Formula; Case; Theory; Remark; Energy of the parent bulk crystal relative to the bulk monoclinic (P21/c) phase [meV per cation]
freestanding (001)-oriented nonpolar Pbcn ZrO2 thin film with a thickness of 2 cation layers; indexing cell: 5.0 × 5.6 × 5.2 Å, adsorbates: none; r²SCAN+rVV10; not checked against measurements; 142.5
freestanding (001)-oriented tetragonal HfO2 (P42/nmc) thin film with a thickness of 4 cation layers; indexing cell: 3.6 × 3.6 × 5.2 Å, adsorbates: none; HSE06 on r²SCAN+rVV10 geometries; not checked against measurements; 154.7
freestanding (001)-oriented tetragonal Hf0.5Zr0.5O2 (P42/nmc) thin film with a thickness of 2 cation layers; Miller indices referred to a 3.6 × 3.6 × 5.2 Å cell, alternating Hf and Zr planes, 2 O each replaced by 2 F per surface per 26 Å² cell; r²SCAN+rVV10; not checked against measurements; 94.5